Simulation summary

Within detailed balance with unit sticking on RPBE//rev-vdW-DF2, CpH adsorbed on Al-terminated θ-CuAl2(001) (remark: the same calculation in rev-vdW-DF2 missed its lab check on binding energies) is found to have a log10 of the desorption rate constant in s⁻¹ (200 °C) of 12.0, a log10 of the desorption rate constant in s⁻¹ (300 °C) of 13.0 and a log10 of the desorption rate constant in s⁻¹ (400 °C) of 13.6.
HCN bound to the (001) face of β-Mo₂N terminated by both molybdenum and nitrogen was studied in detailed balance with unit sticking on optB88-vdW//rev-vdW-DF2 (remark: the same calculation in rev-vdW-DF2 missed its lab check on binding energies), where its log10 of the desorption rate constant in s⁻¹ (200 °C) equals -7.4, its log10 of the desorption rate constant in s⁻¹ (300 °C) equals -3.2 and its log10 of the desorption rate constant in s⁻¹ (400 °C) equals -0.3.
AlCl₃(ads) on Mo(110) was studied in detailed balance with unit sticking on r2SCAN+rVV10//rev-vdW-DF2 (remark: the same calculation in rev-vdW-DF2 missed its lab check on binding energies; some starts fell apart, so it may be short-lived), where its log10 of the desorption rate constant in s⁻¹ (200 °C) equals -12.1, its log10 of the desorption rate constant in s⁻¹ (300 °C) equals -7.2 and its log10 of the desorption rate constant in s⁻¹ (400 °C) equals -3.8.
I_ad on the Al/Sc-terminated (111) facet of Al₃Sc was studied in detailed balance with unit sticking on rev-vdW-DF2 (remark: this method missed its lab check on binding energies), where its log10 of the desorption rate constant in s⁻¹ (200 °C) equals -18.3, its log10 of the desorption rate constant in s⁻¹ (300 °C) equals -12.7 and its log10 of the desorption rate constant in s⁻¹ (400 °C) equals -8.8.
Within detailed balance with unit sticking on rev-vdW-DF2, H₂ on a ScSi(010) surface terminated by both Sc and Si atoms (indexed with c < a < b) (remark: this method missed its lab check on binding energies) is found to have a log10 of the desorption rate constant in s⁻¹ (200 °C) of 11.9, a log10 of the desorption rate constant in s⁻¹ (300 °C) of 12.1 and a log10 of the desorption rate constant in s⁻¹ (400 °C) of 12.3.
Within detailed balance with unit sticking on optB88-vdW//rev-vdW-DF2, SiCl₃N(CH₃)₂ on Si-terminated RhSi(011) in the MnP structure, indexed with b < a < c (remark: the same calculation in rev-vdW-DF2 missed its lab check on binding energies) is found to have a log10 of the desorption rate constant in s⁻¹ (200 °C) of 7.5, a log10 of the desorption rate constant in s⁻¹ (300 °C) of 9.4 and a log10 of the desorption rate constant in s⁻¹ (400 °C) of 10.7.
SiBrCl3 adsorbed on Si-terminated ZrSi2(021) (axes c < a < b) was studied in detailed balance with unit sticking on r2SCAN+rVV10//rev-vdW-DF2 (remark: the same calculation in rev-vdW-DF2 missed its lab check on binding energies), where its log10 of the desorption rate constant in s⁻¹ (200 °C) equals 12.7, its log10 of the desorption rate constant in s⁻¹ (300 °C) equals 13.3 and its log10 of the desorption rate constant in s⁻¹ (400 °C) equals 13.7.
Within detailed balance with unit sticking on r2SCAN+rVV10//rev-vdW-DF2, CH₂CHCCH on the silicon-terminated PtSi(011) surface, Miller index referred to axes b < a < c (remark: the same calculation in rev-vdW-DF2 missed its lab check on binding energies) is found to have a log10 of the desorption rate constant in s⁻¹ (200 °C) of -16.0, a log10 of the desorption rate constant in s⁻¹ (300 °C) of -9.9 and a log10 of the desorption rate constant in s⁻¹ (400 °C) of -5.7.
Within detailed balance with unit sticking on optB88-vdW//rev-vdW-DF2, AlH(CH₃)F adspecies on the Al termination of Al₃Ta(110) (remark: the same calculation in rev-vdW-DF2 missed its lab check on binding energies) is found to have a log10 of the desorption rate constant in s⁻¹ (200 °C) of -2.6, a log10 of the desorption rate constant in s⁻¹ (300 °C) of 0.9 and a log10 of the desorption rate constant in s⁻¹ (400 °C) of 3.4.
HBr/C54-TiSi₂(131) (Si/Ti-terminated, axis convention a < b < c) was studied in detailed balance with unit sticking on r2SCAN+rVV10//rev-vdW-DF2 (remark: the same calculation in rev-vdW-DF2 missed its lab check on binding energies; some starts fell apart, so it may be short-lived), where its log10 of the desorption rate constant in s⁻¹ (200 °C) equals 12.6, its log10 of the desorption rate constant in s⁻¹ (300 °C) equals 12.9 and its log10 of the desorption rate constant in s⁻¹ (400 °C) equals 13.0.
Within detailed balance with unit sticking on rev-vdW-DF2, CH₃CH(CH₃)OH on N/Ti-terminated TiN(100) (remark: this method missed its lab check on binding energies) is found to have a log10 of the desorption rate constant in s⁻¹ (200 °C) of 8.7, a log10 of the desorption rate constant in s⁻¹ (300 °C) of 10.0 and a log10 of the desorption rate constant in s⁻¹ (400 °C) of 11.0.
Within detailed balance with unit sticking on optB88-vdW//rev-vdW-DF2, CH₃C(CH₂)OH(ads) on Ru(101̄5) (remark: the same calculation in rev-vdW-DF2 missed its lab check on binding energies) is found to have a log10 of the desorption rate constant in s⁻¹ (200 °C) of -2.4, a log10 of the desorption rate constant in s⁻¹ (300 °C) of 1.1 and a log10 of the desorption rate constant in s⁻¹ (400 °C) of 3.5.
MoO2Br2 adsorbed on Si-terminated Mo3Si(110) was studied in detailed balance with unit sticking on optB88-vdW//rev-vdW-DF2 (remark: the same calculation in rev-vdW-DF2 missed its lab check on binding energies), where its log10 of the desorption rate constant in s⁻¹ (200 °C) equals -16.2, its log10 of the desorption rate constant in s⁻¹ (300 °C) equals -10.1 and its log10 of the desorption rate constant in s⁻¹ (400 °C) equals -5.9.
Within detailed balance with unit sticking on r2SCAN+rVV10//rev-vdW-DF2, SiI₂ adspecies on the Si termination of CoSi₂(111) (remark: the same calculation in rev-vdW-DF2 missed its lab check on binding energies) is found to have a log10 of the desorption rate constant in s⁻¹ (200 °C) of -12.6, a log10 of the desorption rate constant in s⁻¹ (300 °C) of -7.4 and a log10 of the desorption rate constant in s⁻¹ (400 °C) of -3.8.
Within detailed balance with unit sticking on rev-vdW-DF2, SiCl₃CH₂CHCH₂ adspecies on the Si termination of NiSi₂(111) (remark: this method missed its lab check on binding energies) is found to have a log10 of the desorption rate constant in s⁻¹ (200 °C) of 7.4, a log10 of the desorption rate constant in s⁻¹ (300 °C) of 9.4 and a log10 of the desorption rate constant in s⁻¹ (400 °C) of 10.8.
CO₂ bound to the silicon-terminated (101̄1) face of hexagonal-phase MoSi₂ was studied in detailed balance with unit sticking on rev-vdW-DF2 (remark: this method missed its lab check on binding energies), where its log10 of the desorption rate constant in s⁻¹ (200 °C) equals 10.5, its log10 of the desorption rate constant in s⁻¹ (300 °C) equals 11.6 and its log10 of the desorption rate constant in s⁻¹ (400 °C) equals 12.3.